Calculations on CH3CHCH2* dissociation to CH2CHCH2* + H* on CH3C/Rh(111) with 4.0 CH3C species/nm² (supercell area of 1.01 nm²) with harmonic transition-state theory on r2SCAN+rVV10//rev-vdW-DF2 (remark: the same calculation in rev-vdW-DF2 missed its lab check on clean surfaces' barriers; the slab's lower magnetic state isn't used) yield a log10 of the forward rate coefficient in s⁻¹ at 200 °C of 9.9, a log10 of the forward rate coefficient in s⁻¹ at 300 °C of 10.4, a log10 of the forward rate coefficient in s⁻¹ at 400 °C of 10.7 and a log₁₀(k_−1/s⁻¹), reverse step, per site with θ = 1 for each reacting adsorbate, T = 300 °C of 4.6. Calculations on boron-doped zinc blende GaN, 6.25 at.% on the cation sublattice (zero pressure, one Ga45B3N48 SQS) with r2SCAN+rVV10 (remark: not checked against measurements) yield a ΔE vs. wurtzite (B4) of 12.0 meV per formula unit. With r²SCAN, we obtain for Mo self-diffusion along the coincidence interface of Mo(110) with N-terminated wurtzite AlN(000-1) (6:5 coincidence cell, rotation angle 19.5°, AlN strained by 1.4% and -0.6%) (remark: this method missed its lab check; an idealized interface) an activation energy for diffusion along [-111] (including any defect formation energy) of 2.00 eV, an activation energy for diffusion along [1-12] (including any defect formation energy) of 2.00 eV and a change in diffusion activation energy from bulk to boundary (direction of lowest activation energy) of -2.42 eV. With DD-RSH-CAM, we obtain for Y_{Li} in ferroelectric LiNbO3 [#161] a d_min(Y–O), q = +2 of 2.17 Å, a Δr(Y) from the lattice site, q = +2 of 0.28 Å, a d_min(Y–O), q = +1 of 2.15 Å and a Δr(Y) from the lattice site, q = +1 of 0.23 Å. Calculations on an F atom (bonded to Zr of the surface; one of 2 alike) of reacted NF3 (split into NO (with O from the slab, with no bond to the surface) and 3 × F (on Zr)) on clean (-111) face of ZrO2 in the monoclinic phase (surface concentration Γ = 0.75 nm⁻²) with HSE06 ΔSCF on r2SCAN+rVV10 geometries (remark: not checked against measurements; other products may be lower) yield a F 1s binding energy minus that of F bonded to N in gaseous NF3 of -5.59 eV. Calculations on a Zn atom (with a share of the trapped electrons; neighbours O at 1.96, 2.02 and 2.05 Å; nearest metal Ga at 2.34 Å; 2.4 Å from the defect) at interstitial H (charge -1; as a hydroxyl; nearest metals Zn at 2.4 Å, Zn at 2.5 Å, Zn at 2.6 Å, In at 2.6 Å and Ga at 2.8 Å) in InGaZnO4 in the amorphous phase with r²SCAN (remark: not checked against measurements; a learned potential made the glass; it may ionize in a larger cell; metals trap two of the electrons, and in HSE06 such forms are almost never as stable as charge +1; without the cell's charged background, about 0.2 eV higher per unit of positive charge; with the core hole its sign may differ) yield an initial-state Zn 1s core-level binding energy shift relative to the Zn average in the defect-free film of 0.42 eV and a Zn 1s BE shift (initial state only, same atom, defective minus pristine) of -0.38 eV. With RPBE on r2SCAN+rVV10 geometries, we obtain for a zero-bias junction of w-GaN(0001) with N-terminated TiN(111) on both sides (single-domain slab with 8 cation planes, TiN in the NaCl structure strained to fit it, atomically abrupt interfaces) (remark: not checked against measurements; the electrode is strained by up to 6.6%; an electrode reconstructed; sensitive to the k-mesh) an out-of-plane internal field E_int in the film (positive if parallel to the polarization) of -0.5 MV/cm. Calculations on Cl trapped at a vacancy of Ti in TiAl3 [I4/mmm] (Cl next to 3 Ti and 9 Al, one Al atom moved from its own site to a site of Ti) with RPBE on rescaled r2SCAN geometries (remark: not checked against measurements) yield an interstitial Cl–vacancy binding energy without zero-point correction (positive = attractive) of 3.06 eV and an Eb(Cl–vacancy) for interstitial Cl (positive = bound, incl. r²SCAN ZPE) of 3.09 eV. With DD-PBE0 on HSE06 geometries, we obtain for V_{N}-C_{Si} in β-Si3N4 (charge -2, spin 1/2, on the N site with 3 Si at a mean 1.74 Å, about C1 symmetry, nucleus: Si with 4 N at 1.73 to 1.76 Å, 2.9 Å from the atom with the most spin) an integrated spin magnetization in the atom's Voronoi volume of 0.016 electrons. Calculations on tetragonal (P42/nmc) Hf0.5Zr0.5O2 (clamped to the polar phase's (001) plane at 0% biaxial strain, in its own lowest orientation, one quasi-random Hf16Zr16O64 cell) with r2SCAN+rVV10 (remark: this method missed its lab check) yield an energy above the polar Pca2_1 film of 58.8 meV per formula unit. With transition-state theory on rev-vdW-DF2//r2SCAN+rVV10, we obtain for the reaction C2H5* + H2 → C2H6 + H* at a full inhibitor layer of iodoethane (bound by EtI + H* → C2H5* + HI; 4.5 per nm²) on a-Al2O3 slab with 7.2 surface OH per nm² (A = 1.11 nm², P = 10 Pa) (remark: r2SCAN+rVV10 missed its lab check on layers' densities and losses; one patch of a glass that a learned potential made; the slab has a lower form; with estimated vibrations) a log10(net TOF / s⁻¹) at 150 °C, without competing reactions of -39.1, a log10(net TOF / s⁻¹) at 250 °C, without competing reactions of -31.2, a log10(net TOF / s⁻¹) at 350 °C, without competing reactions of -25.9 and a log10(net TOF / s⁻¹) at 450 °C, without competing reactions of -22.1. Calculations on Ni (single atom) / free-standing pristine 1L 1H-MoS2 with HSE06+rVV10 on r2SCAN+rVV10 geometries (remark: not checked against measurements) yield an out-of-plane migration barrier through the layer from the landing site of 3.45 eV.